Calculated properties

CdO2Zn in P3m1, uniaxial strain ε = -3% along [0001] by WC => energy difference ΔE with respect to the unstrained lattice 3.396 meV/atom, uniaxial stress (+ tensile, − compressive) -2.501 GPa
C40 VSi2 in P6422, -1.6% uniaxial strain along [11-20] by SevenNet-0 (machine-learned potential) => energy difference ΔE with respect to the unstrained lattice 1.523 meV/atom, uniaxial stress (+ tensile, − compressive) -2.394 GPa
AsGa2P in Cm, uniaxial strain ε = +1% along [001] by PET-OMat-S (machine-learned potential) => energy difference ΔE with respect to the unstrained lattice 1.046 meV/atom, uniaxial stress (+ tensile, − compressive) 1.472 GPa
SnS in Pnma, -3% biaxial strain in the (100) plane by PBEsol => energy difference ΔE with respect to the unstrained lattice 13.64 meV/atom, average in-plane stress (tensile positive) -3.089 GPa
Ge3SiSn2 in P3m1, (0001)-plane biaxial strain: +1% by PET-MAD-S 1.6 (machine-learned potential) => energy difference ΔE with respect to the unstrained lattice 1.929 meV/atom, average in-plane stress (tensile positive) 1.159 GPa
SiGe in Cm, -2.4% uniaxial strain along [010] by Tersoff (force field) => energy difference ΔE with respect to the unstrained lattice 5.481 meV/atom, uniaxial stress (+ tensile, − compressive) -3.397 GPa
BaPbTi2O6 in P4/mmm, -1% biaxial strain in the (110) plane by PBE => energy difference ΔE with respect to the unstrained lattice 2.891 meV/atom, average in-plane stress (tensile positive) -3.566 GPa
Ni4PtZn5 in C2/m, uniaxial strain ε = +3% along [100] by revTPSS (remark: doubtful: it includes the strain energy of another functional's geometry) => energy difference ΔE with respect to the unstrained lattice 5.075 meV/atom
Bi2Te3, two-dimensional (2D) nanosheet, +1% in-plane biaxial strain by SevenNet-l3i5 (machine-learned potential) => energy difference ΔE with respect to the unstrained lattice 1.033 meV/atom, mean in-plane 2D stress (positive = tensile) 0.480 N/m
Ba3O9Ti2Zr in P4mm, uniaxial strain ε = +1% along [100] by PBEsol => energy difference ΔE with respect to the unstrained lattice 0.877 meV/atom, uniaxial stress (+ tensile, − compressive) 2.284 GPa
Au10BiSn in C2, uniaxial strain ε = -0.8% along [100] by MACE-MPA-0 (machine-learned potential) => energy difference ΔE with respect to the unstrained lattice 0.121 meV/atom, uniaxial stress (+ tensile, − compressive) -0.248 GPa
CaSrTi2O6 in P4mm, -3% biaxial strain in the (001) plane by MACE-MPA-0 (machine-learned potential) => energy difference ΔE with respect to the unstrained lattice 6.602 meV/atom, average in-plane stress (tensile positive) -0.689 GPa
AlO3Sc in C2/m, (001)-plane biaxial strain: +3% by PET-OMat-S (machine-learned potential) => energy difference ΔE with respect to the unstrained lattice 19.94 meV/atom, average in-plane stress (tensile positive) 8.802 GPa
HfZrNbN3 in P3m1, +0.8% biaxial strain in the (0001) plane by PET-OMat-S (machine-learned potential) => energy difference ΔE with respect to the unstrained lattice 1.609 meV/atom, average in-plane stress (tensile positive) 2.824 GPa
Al2AsN in P4/mmm, uniaxial strain ε = -4.5% along [100] by PET-MAD-S 1.6 (machine-learned potential) => energy difference ΔE with respect to the unstrained lattice 23.68 meV/atom, uniaxial stress (+ tensile, − compressive) -12.46 GPa
InN2Sc in R-3m, uniaxial strain ε = +1.5% along [1-100] by r2SCAN (remark: doubtful: it includes the strain energy of another functional's geometry) => energy difference ΔE with respect to the unstrained lattice 5.635 meV/atom
GaN, (0001)-plane biaxial strain: -1% by PBEsol => energy difference ΔE with respect to the unstrained lattice 3.200 meV/atom, average in-plane stress (tensile positive) -4.454 GPa
Al3As4In in Cm, uniaxial strain ε = +2% along [001] by SevenNet-l3i5+D3(BJ) (machine-learned potential) => energy difference ΔE with respect to the unstrained lattice 2.348 meV/atom, uniaxial stress (+ tensile, − compressive) 1.565 GPa
sulvanite Cu3NbS4, uniaxial strain ε = +1% along [001] by r2SCAN => energy difference ΔE with respect to the unstrained lattice 0.508 meV/atom, uniaxial stress (+ tensile, − compressive) 0.959 GPa
HfS2Se2Ti, two-dimensional (2D) nanosheet, uniaxial ε = +1% along the shortest lattice translation by PBE => energy difference ΔE with respect to the unstrained lattice 0.870 meV/atom, σ_2D (uniaxial, tensile positive) 0.727 N/m
As2Ga2InP in P3m1, uniaxial strain ε = +3% along [11-20] by PBE => energy difference ΔE with respect to the unstrained lattice 5.666 meV/atom, uniaxial stress (+ tensile, − compressive) 2.469 GPa
Ge2HfO8Zr in I-4, uniaxial strain ε = -1.5% along [001] by PBEsol => energy difference ΔE with respect to the unstrained lattice 2.136 meV/atom, uniaxial stress (+ tensile, − compressive) -4.217 GPa
Ge9Si in R3m, (0001)-plane biaxial strain: -2.4% by LDA => energy difference ΔE with respect to the unstrained lattice 15.46 meV/atom, average in-plane stress (tensile positive) -5.000 GPa
CVW in Pmn2_1, uniaxial strain ε = -0.8% along [100] by MACE-MPA-0 (machine-learned potential) => energy difference ΔE with respect to the unstrained lattice 0.816 meV/atom, uniaxial stress (+ tensile, − compressive) -2.672 GPa
Pb4Se5Sn in I4/mmm, under +1.5% shear between [100] and [001] by LDA => energy difference ΔE with respect to the unstrained lattice 0.336 meV/atom, σ_shear 0.261 GPa
InNTi3 in Pm-3m, ε = +2.25% along [110], all other strain components zero by SevenNet-0+D3(BJ) (machine-learned potential) => energy difference ΔE with respect to the unstrained lattice 5.075 meV/atom, uniaxial stress (+ tensile, − compressive) 4.939 GPa
SeTeW, two-dimensional (2D) nanosheet, uniaxial ε = +0.5% along the shortest lattice translation by PET-MAD-S 1.6 (machine-learned potential) => energy difference ΔE with respect to the unstrained lattice 0.202 meV/atom, σ_2D (uniaxial, tensile positive) 0.380 N/m
Sb2SeTe2, sheet, +0.5% biaxial strain in its plane by SevenNet-l3i5 (machine-learned potential) => energy difference ΔE with respect to the unstrained lattice 0.270 meV/atom, mean in-plane 2D stress (positive = tensile) 0.276 N/m
CdHgSTe in P3m1, biaxially strained by +1.6% in the (0001) plane, cell otherwise fixed by PBEsol => energy difference ΔE with respect to the unstrained lattice 4.364 meV/atom, average in-plane stress (tensile positive) 1.550 GPa
Al2AsSb in R3m, (0001)-plane biaxial strain: -1.6% by MS2 (remark: doubtful: it includes the strain energy of another functional's geometry) => energy difference ΔE with respect to the unstrained lattice -1.559 meV/atom
Al2B3Sb5 in I-4m2, (001)-plane biaxial strain: -0.5% by PBE => energy difference ΔE with respect to the unstrained lattice 0.481 meV/atom, average in-plane stress (tensile positive) -0.669 GPa
GeN8Sn5 in F-43m, uniaxial strain ε = +3% along [001] by PET-OMat-S (machine-learned potential) => energy difference ΔE with respect to the unstrained lattice 6.583 meV/atom, uniaxial stress (+ tensile, − compressive) 5.504 GPa